DFT results

TiMoCo2Ge2 (space group I-42d) by r2SCAN+rVV10 -> ΔE_f -0.44 eV/atom
TiTa3O6 (space group R-3) by r2SCAN+U+rVV10 -> ΔE_f -2.81 eV/atom
GeIr2O7 (space group P2_1/c) by r2SCAN+rVV10 -> cell volume per atom 10.5 Å³/atom
CaTa2Ni4 (space group P4/mmm) by r2SCAN -> theoretical density 9.00 g/cm^3, energy relative to the most stable decomposition products 35 meV atom⁻¹, DOS at the Fermi level 0.48 per eV per atom
BiPd2ZrS6 (space group P-1) by r2SCAN+rVV10 -> cell volume per atom 22.6 Å³/atom
MnCo2As2 (space group P21/m) by r2SCAN+rVV10 -> net magnetic moment μ 0.00 μB per atom
AuScO (space group P-1) by r2SCAN+rVV10 -> cell volume per atom 14.6 Å³/atom
LaMn3Cr4O12 (space group Im-3) by r2SCAN -> cell volume per atom 10.1 Å³/atom
Ba2NbMoO6 (space group I4_1/amd) by r2SCAN -> highest magnetic moment on any atom 1.19 μB, μ_0M 0.00 T, energy of the lowest non-ferromagnetic order relative to the ferromagnetic state -251 meV per magnetic atom
LuB3O6 (space group Pca21) by DD-r2SCANH with spin-orbit coupling -> offset of the lowest direct gap above the band gap computed with DD-r²SCANH 0.13 eV
NbPt3Si (space group P-4m2) by r2SCAN -> ΔE_f -0.54 eV/atom
VCr2Cu (space group P21/m) by r2SCAN -> net magnetic moment μ 0.00 μB per atom
antiperovskite Co3ZnC by r2SCAN -> net magnetic moment μ 0.00 μB per atom
ZrTi2Nb (space group P21/m) by r2SCAN -> ΔE_f 0.03 eV/atom
orthorhombic-I ZrO2 (space group Pbca) by the RPA on two polymorphs -> RPA correction to the energy difference E − E_start 0.0 meV atom⁻¹, energy above the starting polymorph (RPA) 0.0 meV atom⁻¹, decrease in energy relative to the starting polymorph on applying the RPA 0.0 meV atom⁻¹
MgPtMoO6 (space group P2/c) by r2SCAN -> theoretical density 7.01 g/cm^3, energy relative to the most stable decomposition products 65 meV atom⁻¹, cohesive energy E_c 5.14 eV/atom